DFT results

bare cubic TaN(100), distorted, I atom (in I2Si; bonded to Si, and to Ta of the surface; one of 2 alike) of reacted SiI4 (split into I2Si (on Ta) and 2 × I (on Ta)), coverage 0.65 per nm²; r2SCAN ΔSCF on r2SCAN+rVV10 geometries (remark: its lab check passed, but had no case like this; the thin slab distorts; the surface is metastable, as it has a lower form; the slab is probably too thin, so it may be 0.4 eV off; other products may be lower); core-level I 3d5/2 binding energy (from the Fermi level, calibrated to one measured line) 619.70 eV
fluorinated ($\bar{1}$11) face of monoclinic-phase HfO$_{2}$ carrying 18.3 fluorine atoms per square nanometer, I atom (bonded to Hf; one of 3 alike) of intact adsorbed HfI4, coverage 0.76 per nm²; HSE06 ΔSCF on r2SCAN+rVV10 geometries (remark: its lab check passed, but had no case like this; the surface is metastable, as it has a lower form; at best metastable, as a reacted form is lower; a bond of the surface opens); core-level I 3d5/2 binding energy (from the vacuum level of the adsorbate-free surface, calibrated to one measured line) 625.20 eV
Ge(100)(2×1) with 0.5 ML OH and 0.5 ML H paired on each dimer, with OH confined to one side of the row, I atom (bonded to Ge of the surface) of reacted SiH2I2 (split into H3IO2Si (with H2O2 from the slab, with no bond to the surface), H (on Ge) and I (on Ge)), coverage 0.78 per nm²; PBEsol ΔSCF on r2SCAN+rVV10 geometries (remark: its lab check passed, but had no case like this; other products may be lower); core-level I 3d5/2 binding energy (from the vacuum level of the adsorbate-free surface, calibrated to one measured line) 624.32 eV
amorphous Si$_{2}$N$_{2}$O surface bearing 1.7 NH$_{2}$, 3.4 OH and 3.4 NH nm⁻², I atom (bonded to Hf; accepting an H bond from N; one of 3 alike) of intact adsorbed HfI4, coverage 0.85 per nm²; HSE06 ΔSCF on r2SCAN+rVV10 geometries (remark: its lab check passed, but had no case like this; one small patch, and a learned potential made the glass; the surface is metastable, as it has a lower form; a bond of the surface opens); core-level I 3d5/2 binding energy (from the vacuum level of the adsorbate-free surface, calibrated to one measured line) 623.79 eV
bare NiSi (010) substrate (Pnma axes, b < a, c), I atom (bonded to Si, and to 2 Ni of the surface) of intact adsorbed SiI4, coverage 0.89 per nm²; r2SCAN ΔSCF on r2SCAN+rVV10 geometries (remark: its lab check passed, but had no case like this; the thin slab distorts; the surface is metastable, as it has a lower form; partly dissociated, with a bond stretched by over 18%; at best metastable, as a reacted form is lower); core-level I 3d5/2 binding energy (from the Fermi level, calibrated to one measured line) 619.44 eV